| Compound | Symmetry | Functional | Remark | Mixing enthalpy with respect to P4̄ CuAlSeS and P4̄ CuAlTeS [meV/atom] |
|---|---|---|---|---|
| Cu₄Al₄Te₃SeS₄ | #1 | HSE12 | doubtful: it includes the strain energy of another functional's geometry | 5.026 |
| Cu₂Al₂TeSeS₂ | #1 | DFT (LDA) | doubtful: it includes the strain energy of another functional's geometry | 3.757 |